According to SevenNet-0 (machine-learned potential), MgCd₂ZnS₄ (space group R3m) (remark: without LO-TO splitting) has a highest optical phonon frequency at Γ of 331 cm-1.